First-principles data

## CaMg3Se4 in Cm, No. 8, under 2 GPa pressure
LDA results
V/N: 24 Å3/atom

## BaHgAsH in P4/nmm, No. 129, (001) in-plane biaxial strain of -1.5%
optB88-vdW results
V/N: 23 Å3/atom

## BaMgC2N4 in P2/m, No. 10
PBEsol results
V/N: 15 Å3/atom

## ordered Mg0.2Cd0.8O in I-4, No. 82, uniaxial strain ε = -2.25% along [001]
HSE06 results
V/N: 15 Å3/atom